* LiScHf2N4 (lithium scandium hafnium nitride) (space group I-4m2): PBEsol, harmonic lowest optical phonon at Γ (negative if imaginary) by PBEsol 133 cm⁻¹, highest phonon at Γ without the LO shift by PBEsol 579 cm⁻¹, lowest phonon among the waves that double the cell (negative if imaginary) by PBEsol 54 cm⁻¹, most imaginary phonon (negative, or 0 if there is none) by PBEsol 0 cm⁻¹, top of the phonon spectrum by PBEsol 710 cm⁻¹, mean phonon frequency by PBEsol 354 cm⁻¹
* intermetallic PaAu2Al2 (space group I4/mmm), element: Au: PBEsol, harmonic lowest optical phonon at Γ (negative if imaginary) by PBEsol 51 cm⁻¹, highest phonon at Γ without the LO shift by PBEsol 321 cm⁻¹, lowest phonon among the waves that double the cell (negative if imaginary) by PBEsol 42 cm⁻¹, most imaginary phonon (negative, or 0 if there is none) by PBEsol 0 cm⁻¹, top of the phonon spectrum by PBEsol 341 cm⁻¹, mean phonon frequency by PBEsol 162 cm⁻¹
* TiIn (space group P4/mmm): PBEsol, harmonic lowest optical phonon at Γ (negative if imaginary) by PBEsol 172 cm⁻¹, highest phonon at Γ without the LO shift by PBEsol 240 cm⁻¹, lowest phonon among the waves that double the cell (negative if imaginary) by PBEsol 92 cm⁻¹, most imaginary phonon (negative, or 0 if there is none) by PBEsol 0 cm⁻¹, top of the phonon spectrum by PBEsol 275 cm⁻¹, mean phonon frequency by PBEsol 164 cm⁻¹
* half-Heusler RhScTe, element: Te: PBEsol, harmonic lowest optical phonon at Γ (negative if imaginary) by PBEsol 176 cm⁻¹, highest phonon at Γ without the LO shift by PBEsol 228 cm⁻¹, lowest phonon among the waves that double the cell (negative if imaginary) by PBEsol 90 cm⁻¹, most imaginary phonon (negative, or 0 if there is none) by PBEsol 0 cm⁻¹, top of the phonon spectrum by PBEsol 261 cm⁻¹, mean phonon frequency by PBEsol 169 cm⁻¹
* LaAu2Si2 (space group I4/mmm), element: Au: PBEsol, harmonic lowest optical phonon at Γ (negative if imaginary) by PBEsol 45 cm⁻¹, highest phonon at Γ without the LO shift by PBEsol 290 cm⁻¹, lowest phonon among the waves that double the cell (negative if imaginary) by PBEsol 23 cm⁻¹, most imaginary phonon (negative, or 0 if there is none) by PBEsol 0 cm⁻¹, top of the phonon spectrum by PBEsol 318 cm⁻¹, mean phonon frequency by PBEsol 160 cm⁻¹
* Tm2CuNiO6 (space group R3): PBEsol, harmonic lowest optical phonon at Γ (negative if imaginary) by PBEsol 109 cm⁻¹, highest phonon at Γ without the LO shift by PBEsol 605 cm⁻¹, lowest phonon among the waves that double the cell (negative if imaginary) by PBEsol 48 cm⁻¹, most imaginary phonon (negative, or 0 if there is none) by PBEsol 0 cm⁻¹, top of the phonon spectrum by PBEsol 610 cm⁻¹, mean phonon frequency by PBEsol 325 cm⁻¹